Computed values

Q: What does r2SCAN give for an H atom (of a hydroxyl; nearest O at 0.968 and 2.54 Å; its O has Zn at 2.01 Å (which has 4 O), Zn at 2.06 Å (4 O), In at 2.34 Å (6 O)) at interstitial H (charge -1; as a hydroxyl; nearest metals Zn at 2.6 Å, Zn at 2.7 Å, Zn at 2.8 Å, In at 2.9 Å and In at 3.3 Å) in a-InGaZnO<sub>4</sub> obtained at a quenching rate of 270 K ps⁻¹ (remark: such values missed their lab check, which had only other elements; a learned potential made the glass; metals trap two of the electrons, and in HSE06 such forms are almost never as stable as charge +1; includes a lasting rearrangement of the glass)?
A: The nuclear quadrupole coupling constant C_Q of ²H is 0.292 MHz and the EFG tensor asymmetry is 0.04.